{"compound": "amorphous InGaZnO4 of low density (4.75 g/cm³)", "system": "O atom (bonded to 2 In, 1 Ga and 1 Zn; 2.84 Å from the defect) at an O vacancy (charge 0; the missing O was bonded to 2 Ga and 1 Zn; nearest metals Ga at 2.1 Å, Ga at 2.4 Å, Zn at 2.6 Å, In at 3.6 Å and In at 3.6 Å)", "method": "HSE06 on r2SCAN geometries", "remark": "such values missed their lab check; a learned potential made the glass", "oxygen-17 quadrupolar coupling C_Q [MHz]": 4.81}